{"formula": "freestanding Hf₀.₅Zr₀.₅O₂ membrane with (1̄11) faces and 6 cation layers, derived from the monoclinic P21/c polymorph", "case": "Hf and Zr in alternate planes, 2×1 cell, bare, doped with 1 Si for Hf per 88 Å² cell, dopants in the second cation layer", "xc": "r2SCAN+rVV10", "remark": "not checked against measurements", "average effective coordination number (ECN) of silicon atoms": 3.9, "average Si bond length [Å]": 1.673, "average Bader charge of Si [e]": 3.19, "average change in bond vectors far from the dopants [Å]": 0.02}